Compound & Space group & Method & Result \\
\hline
orthorhombic ordered BaTe$_{0.2}$Se$_{0.8}$ & #71 & r²SCAN & density 4.916 g/cm^3; average nearest-neighbor distance 3.325 Å; unit cell dimension a 4.751 Å; lattice constant b 6.749 Å; cell length c 23.81 Å; ⟨d$_{NN}$⟩ (Te site, 6-fold coordination) 3.442 Å \\
MgCdHgSe3 & Imm2 & r²SCAN & density 5.638 g/cm^3; average nearest-neighbor distance 2.619 Å; unit cell dimension a 4.320 Å; lattice constant b 4.321 Å; cell length c 18.12 Å; ⟨d$_{NN}$⟩ (Se site, 4-fold coordination) 2.636 Å \\
cubic Au1 Cu1 Hf1 In1 & #216 & r²SCAN & density 13.02 g/cm^3; average nearest-neighbor distance 2.841 Å; unit cell dimension a 6.562 Å; ⟨d$_{NN}$⟩ (Au site, 8-fold coordination) 2.841 Å \\
tetragonal Cs$_{3}$ScF$_{6}$ (cesium hexafluoroscandate) & #87 & r²SCAN & density 4.226 g/cm^3; average nearest-neighbor distance 2.310 Å; unit cell dimension a 6.679 Å; cell length c 9.824 Å; average bond length from Cs to its 6 closest atoms 3.054 Å \\
chalcopyrite zinc tin nitride & #122 & r²SCAN & density 6.513 g/cm^3; average nearest-neighbor distance 2.059 Å; unit cell dimension a 4.751 Å; cell length c 9.584 Å; ⟨d$_{NN}$⟩ (Sn site, 4-fold coordination) 2.072 Å \\
orthorhombic Cr1 In2 O8 Sb1 & #65 & r²SCAN & density 6.309 g/cm^3; average nearest-neighbor distance 1.926 Å; unit cell dimension a 6.587 Å; lattice constant b 6.791 Å; cell length c 6.253 Å; ⟨d$_{NN}$⟩ (Cr site, 6-fold coordination) 1.891 Å \\
orthorhombic Al1 Ga1 In2 Sb4 & #38 & HSE06 & density 5.279 g/cm^3; average nearest-neighbor distance 2.718 Å; unit cell dimension a 4.486 Å; lattice constant b 8.967 Å; cell length c 12.72 Å; average bond length from In to its 4 closest atoms 2.811 Å \\
orthorhombic Al2 Ru1 Y1 & #63 & r²SCAN & density 5.359 g/cm^3; average nearest-neighbor distance 2.617 Å; unit cell dimension a 4.113 Å; lattice constant b 10.19 Å; cell length c 7.216 Å; ⟨d$_{NN}$⟩ (Ru site, 9-fold coordination) 2.698 Å \\
monoclinic Hf2 Pt1 S2 Se2 Te2 & #8 & r2SCAN+D3(BJ) & density 7.662 g/cm^3; average nearest-neighbor distance 2.552 Å; unit cell dimension a 18.90 Å; lattice constant b 3.769 Å; cell length c 6.272 Å; cell angle beta (conventional cell) 92.96 ° \\
hexagonal Mo1 Te4 V1 & #187 & r2SCAN+rVV10 & density 7.022 g/cm^3; average nearest-neighbor distance 2.713 Å; unit cell dimension a 3.573 Å; cell length c 14.06 Å; ⟨d$_{NN}$⟩ (Te site, 3-fold coordination) 2.713 Å \\
tetragonal Cd1 La1 Y2 & #123 & r²SCAN & density 5.751 g/cm^3; average nearest-neighbor distance 3.342 Å; unit cell dimension a 3.675 Å; cell length c 9.174 Å; ⟨d$_{NN}$⟩ (Cd site, 12-fold coordination) 3.379 Å \\
tetragonal F1 Li2 Rb1 Te1 & #123 & HSE06 & density 3.468 g/cm^3; average nearest-neighbor distance 2.631 Å; unit cell dimension a 4.803 Å; cell length c 5.105 Å; ⟨d$_{NN}$⟩ (Li site, 2-fold coordination) 2.402 Å \\